Computed values

cubic AgSe$_{3}$ in Im$\bar{3}$m, No. 229 was studied in PBE (remark: doubtful: it includes the strain energy of another functional's geometry), where its heat of formation equals 0.06 eV per atom.
Within LDA, a 2D form of monoclinic MoSeTe in P2$_{1}$/m, No. 11 (1 ML) (remark: doubtful: it includes the strain energy of another functional's geometry) is found to have a heat of formation of -0.39 eV per atom.
Within PET-MAD-S 1.6 (machine-learned potential), Mg3As2P4 in P-43m is found to have a heat of formation of -0.15 eV per atom.
C11b AlCr$_{2}$ in I4/mmm, No. 139 was studied in PET-OMat-S (machine-learned potential), where its heat of formation equals -0.13 eV per atom. When it is measured, the formation enthalpy is -32.7 kJ/mol, or -0.113 eV/atom (C11).
Within SCAN, monoclinic Au$_{2}$As$_{2}$P in C2/m, No. 12 (remark: doubtful: it includes the strain energy of another functional's geometry) is found to have a heat of formation of -0.07 eV per atom.
A sheet of ZrSn2Se5S was studied in r²SCAN, where its heat of formation equals -0.78 eV per atom.
Within MACE-MPA-0+D3(BJ) (machine-learned potential), triclinic Al$_{2}$GaInSc$_{8}$N$_{12}$ in P$\bar{1}$, No. 2 is found to have a heat of formation of -1.61 eV per atom.
orthorhombic Si$_{5}$Ge$_{3}$Sn$_{2}$ in Imm2, No. 44 was studied in PBE (remark: doubtful: it includes the strain energy of another functional's geometry), where its heat of formation equals 0.10 eV per atom.
monoclinic Si$_{5}$C$_{3}$Sn$_{2}$ in Cm, No. 8 was studied in PBE, where its heat of formation equals 0.23 eV per atom.
Within PBEsol, Sc2In2AlGaN6 in Cm is found to have a heat of formation of -0.80 eV per atom.
monoclinic SnZrS$_{4}$ in P2/m, No. 10 was studied in r²SCAN (remark: doubtful: it includes the strain energy of another functional's geometry), where its heat of formation equals -1.08 eV per atom.
Within PET-OMAD-S (machine-learned potential), orthorhombic AsP in Cmc2$_{1}$, No. 36 (remark: doubtful: it includes the strain energy of another functional's geometry) is found to have a heat of formation of 0.06 eV per atom.
Within LDA, monoclinic TiZrSe$_{3}$Te in Pm, No. 6 (remark: doubtful: it includes the strain energy of another functional's geometry) is found to have a heat of formation of -1.12 eV per atom.
A 2D form of monoclinic Bi$_{2}$Sb$_{2}$S$_{3}$Te$_{3}$ in C2/m, No. 12 (1 ML) was studied in optB88-vdW, where its heat of formation equals -0.19 eV per atom.
orthorhombic AlNb$_{2}$TaCN$_{3}$ in Pmm2, No. 25 was studied in r²SCAN, where its heat of formation equals -0.95 eV per atom.
WMoCuAl5 in P4/mmm, #123 was studied in SCAN (remark: doubtful: it includes the strain energy of another functional's geometry), where its heat of formation equals -0.25 eV per atom.